[optB88-vdW//rev-vdW-DF2] RhH(CO)4(ads) on CO-precovered Rh(111) with a CO areal density of 7.9 × 10^14 cm⁻², slab cell with a surface area of 1.01 nm² (remark: the same calculation in rev-vdW-DF2 missed its lab check on clean surfaces; a bond is so stretched that an adsorbate may be little more than its pieces; a ligand is bound by another atom than usual; a pose with a barely broken bond is lower; an adsorbed state may be short-lived; it may split as it lands): change in adsorption energy from the clean surface (positive if weaker) = 1.03 eV
[rev-vdW-DF2] COOH on Mo(110) in the presence of preadsorbed acac (2.3 ligands/nm²), 1.75 nm² cell, acac: acetylacetonate (remark: this method missed its lab check on clean surfaces; the layer has a lower arrangement that the search missed; the clean surface's cell may differ in width): change in adsorption energy from the clean surface (positive if weaker) = 0.38 eV
[optB88-vdW//rev-vdW-DF2] (CH3)3CNH2 adsorbed on the (0001) surface of Ru precovered with 1.9 chd per nm², 1.59 nm² cell, chd: 1,3-cyclohexadiene (remark: the same calculation in rev-vdW-DF2 missed its lab check on clean surfaces; the clean surface's cell may differ in width): change in adsorption energy from the clean surface (positive if weaker) = 0.23 eV